First-principles data

Within hybrid DFT (HSE06), 2H-InCuO2 is found to have a theoretical band gap of 1.70 eV.